DFT results

1. CoAl(110)/wz-GaN(0001)/CoAl(110) stack in short circuit, 8-cation-layer film, CoAl electrodes (CsCl structure) strained to the film's lattice, monodomain, sharp interfaces: HSE06 band edges on the r²SCAN+rVV10 line-up (remark: this method missed its lab check; sensitive to spin; in GaN, electron barriers came out too high and hole barriers too low) Φ$_n$ (P pointing away from the interface) 0.97 eV, electron barrier height for polarization directed toward the interface 1.82 eV, hole barrier height for polarization directed away from the interface 2.27 eV, hole Schottky barrier height with polarization pointing toward the interface 1.42 eV